{"compound": "dangling-bond center on nitrogen bonded to two silicon atoms in the interfacial region of SiO₂ on Si₃N₄", "system": "d_int = 0.4 Å (in a-Si₃N₄, from interface #1)", "method": "TASK", "remark": "one site in one model; shallow levels aren't counted", "equilibrium charge state for EF = E_VBM of a-Si₃N₄ [e]": 0.00, "thermodynamically stable charge state for EF at the a-Si₃N₄ CBM [e]": -1}